Computed values

monoclinic Cu2 Ga1 Sr1 (space group C2/m) by PET-OMAD-S (machine-learned potential) -> formation energy -0.24 eV per atom
orthorhombic C3 Nb1 Ru1 W1 (space group Amm2) by r²SCAN -> formation energy -0.04 eV per atom
orthorhombic Al1 Ga2 Mn6 V3 (space group Immm) by r²SCAN (remark: doubtful) -> formation energy -0.34 eV per atom
hexagonal C2 Hf1 Si1 (space group P6_3mc) by r²SCAN -> formation energy -0.21 eV per atom